Simulation summary

At the HSE level, KSrPdAg (space group Amm2) (remark: doubtful: it includes the strain energy of another functional's geometry) shows a formation energy of -0.21 eV/atom.
At the WC level, Ru4AlGe3 (space group Im-3m) (remark: doubtful: it includes the strain energy of another functional's geometry) shows an energy of mixing from RuAl and RuGe in the Pm-3m structure of -23.16 meV/atom.
According to PET-OMat-S (machine-learned potential), HfNi₆Sn (space group P4/mmm) has a bulk modulus of 179 GPa.
At the MACE-MPA-0 (machine-learned potential) level, Ni₂AuCu₃ (space group P4/mmm) shows an elastic constant C11 of 143.5 GPa, an elastic constant C12 of 161.8 GPa, an elastic constant C13 of 144.4 GPa, an elastic constant C33 of 172.2 GPa and an elastic constant C44 of 93.44 GPa.
At the vdW-DF-cx level, Ag₃Sb (space group Pmmn) ((010) in-plane biaxial strain of +2.25%) shows a lowest optical phonon at the zone centre (negative if imaginary) of 46.95 cm⁻¹.
At the SevenNet-l3i5 (machine-learned potential) level, K₃YNb₂O₈ (space group P3̄m1) shows a formation energy of -2.57 eV/atom.
At the r²SCAN level, RuO2 (space group P42/mnm) shows a resistivity at 300 K of 31.9 μΩ cm. Measurements on it find a resistivity of 50 μΩ cm (approximate value).
According to r²SCAN, GaAlNP (space group P3m1) (uniaxially strained by -1.5% along [112̄0]) has a theoretical band gap of 0.00 eV.